First-principles data

Calculations on gaseous SnCl2(NMe2) (name: dichloro(dimethylamido)tin) with r²SCAN-D4//ωB97X-D3(BJ) (remark: not checked against measurements) yield a vertical ionisation energy (VIE) of 8.63 eV, an adiabatic ionization potential of 8.15 eV, a VEA of 2.33 eV, an EA_ad of 2.89 eV and a vertical photodetachment energy of the anion of 3.44 eV.